* tetragonal IrRh3 (I4/mmm, no. 139), Au_{Rh} (site 1 of 2), 1 in 24: vdW-DF-cx (remark: doubtful: it includes the strain energy of another functional's geometry) substitution energy 0.82 eV
* trigonal PbMn2Cl6 (P-31m, no. 162): r2SCAN largest spin moment on one atom 4.566 μB
* rhombohedral Na2AgPbCl6 (R3, no. 146), V_{Cl}^{0} (site 2 of 2), 30-atom cell, from the pure elements: PBEsol defect formation energy 0.77 eV
* monoclinic ordered Rb0.4Na0.6Br (C2/m, no. 12), (010) face, 6.7 Å film: HSE12s calculated band gap 4.42 eV